Computed values

Calculations on MgLaCu$_2$Sb$_2$ (magnesium lanthanum copper antimonide) (No. 164) with WC yield a density of states within about 0.2 eV of the Fermi level of 0.361 states/eV per atom.

With r²SCAN, we obtain for Al$_4$Zr$_2$C$_5$ (aluminum zirconium carbide) (No. 166) (-1.5% (10$\bar{1}$0) biaxial strain) a lattice constant a of 3.348 Å, a lattice constant c of 40.38 Å, a density of 4.504 g/cm³, a mean distance to the nearest neighbour of 2.068 Å, a shortest distance from Zr to its first shell of neighbours of 2.337 Å and a longest distance from Zr to its first shell of neighbours of 2.390 Å.

With CHGNet 0.3.0+D3(BJ) (machine-learned potential), we obtain for body-centered cubic argon an energy relative to the hcp structure of -4.69 meV/atom.

With PET-OMAD-S (machine-learned potential), we obtain for Cd2MgSSe2 (P-3m1) an elastic constant C44 of 37.01 GPa, a Poisson's ratio (Hill average) of 0.285, a longitudinal speed of sound in a polycrystal of 4.423 km/s, a transverse speed of sound in a polycrystal of 2.426 km/s and an elastic Debye temperature of 292.8 K.

Calculations on C$_{12}$H$_9$NOS$_2$ (No. 14) with r²SCAN+rVV10 yield a hole mass (harmonic mean over directions) of 1.866 m_e.

Calculations on Ag$_2$CuAl intermetallic (No. 123) with r²SCAN yield a formation energy of 0.0 eV/atom.

Calculations on FeRu5Sn6 (C2/m) with HISS yield a net magnetic moment of 0.6 μB/atom.

With r²SCAN, we obtain for Hf5TiC2N4 (C2/m) (+1.5% biaxial strain in the (001) plane, other dimensions held) a theoretical band gap of 0.0 eV.